Calculated properties

WSeS/MoSeTe vdW heterojunction by r²SCAN+rVV10 with HSE06 band edges (remark: this method failed a lab check: barrier for holes) => Ev(MoSeTe) - Ev(WSeS) 0.845 eV
Sr3P2O8 (01-12) with a MgTiO3 (01-12) overlayer by r²SCAN+rVV10 with HSE06 band edges => Ev(MgTiO3) - Ev(Sr3P2O8) 0.400 eV, Ec(MgTiO3) - Ec(Sr3P2O8) -1.87 eV
Cu3Ge (100) on top of HfSe3 (001) by r²SCAN+rVV10 => shortest interfacial contact distance 2.45 Å, interfacial dipole energy -0.0330 eV
SrTiO3 (100) with a BaCl2 (001) overlayer by r²SCAN+rVV10 with HSE06 band edges => Ev(BaCl2) - Ev(SrTiO3) -0.365 eV, Ec(BaCl2) - Ec(SrTiO3) 2.55 eV
amorphous Tm0.9Ti0.1O1.55–GaN interface by dielectric-dependent PBE0 (remark: a learned potential made the glass; 4f levels left out) => calculated Eg (insulator) 5.66 eV
cubic PbTiO3 (110) on top of CaI2 (0001) by r²SCAN+rVV10 => work of separation (WoS) 0.256 J/m2, shortest interfacial contact distance 3.36 Å, interfacial dipole energy 0.274 eV
tetragonal dizirconium silicide (Zr2Si) [I4/mcm] by r²SCAN with HSE06's edges => Schottky barrier height for electrons φBn at the GaN(10−10) contact, calculated with r2SCAN and HSE06 band-edge positions 0.96 eV, p-type Schottky barrier height on GaN(10−10) (r2SCAN with HSE06 band edges) 2.24 eV
P21/c MoO2(10-1) on P63/mmc RhTe(10-10) by r²SCAN+rVV10 => work of separation (WoS) 0.320 J/m2, shortest interfacial contact distance 2.63 Å, contact potential Vc -0.0211 eV